Calculated properties

cell of 16 MgO formula units in the NaCl structure with 1 Be substituting for Mg, (001)-oriented film, in-plane lattice constants fixed to those of VN, space group Cm (No. 8) by r²SCAN+rVV10 (remark: not checked against measurements) → share of O in the valence band edge 0.98, share of O in the conduction band edge 0.50, share of Mg in the conduction band edge 0.43, share of Be in the conduction band edge 0.07
TiO2 (rutile), pseudomorphic (001) layer, equibiaxial strain +0.5%, crystal symmetry I212121 by r²SCAN+rVV10 (remark: not checked against measurements; its symmetry isn't settled) → share of O in the valence band edge 0.96, share of Ti in the conduction band edge 0.96
perovskite SrTiO3 with 7 Ba for Sr in 8 formula units, one quasi-random cell, stress-free, space group R3m by r²SCAN+rVV10 (remark: not checked against measurements) → share of O in the valence band edge 0.99, share of Ti in the conduction band edge 0.89, share of O in the conduction band edge 0.09
perovskite cell of 4 SrTiO3 units with 3 of its strontium atoms replaced by barium, unstressed, most stable arrangement identified, Pm space group by r²SCAN+rVV10 (remark: not checked against measurements; a lower form of the perovskite cell exists) → share of O in the valence band edge 0.99, share of Ti in the conduction band edge 0.90, share of O in the conduction band edge 0.08
perovskite SrTiO3 with 3 Ba for Sr in 4 formula units, lowest arrangement found, (001) film clamped to the lattice of LaNiO3, space group P4mm by r²SCAN+rVV10 (remark: not checked against measurements; for one orientation of the dopants) → share of O in the valence band edge 0.99, share of Ti in the conduction band edge 0.96
rutile-type TiO2 with 2 substitutional La on the Ti sublattice and 1 vacancy on the O sublattice per 8-formula-unit cell, most stable configuration found, (001)-oriented film, 0% in-plane biaxial strain, P1 symmetry by r²SCAN+rVV10 (remark: not checked against measurements; the rutile cell is partly reconstructed) → share of O in the valence band edge 0.96, share of Ti in the conduction band edge 0.89, share of O in the conduction band edge 0.10
anatase TiO2 supercell of 8 formula units with 1 W substituting for Ti and 2 N for O, most stable ordering identified (Cm), optimized at zero stress by r²SCAN+rVV10 (remark: not checked against measurements) → share of O in the valence band edge 0.41, share of N in the valence band edge 0.40, share of W in the valence band edge 0.14, share of Ti in the conduction band edge 0.93
anatase-phase TiO2 in which 4 In and 4 Sb replace Ti atoms in a cell of 8 formula units, most stable ordering identified (I-4m2), optimized at zero stress by r²SCAN+rVV10 (remark: not checked against measurements) → share of O in the valence band edge 0.99, share of O in the conduction band edge 0.37, share of Sb in the conduction band edge 0.32, share of In in the conduction band edge 0.31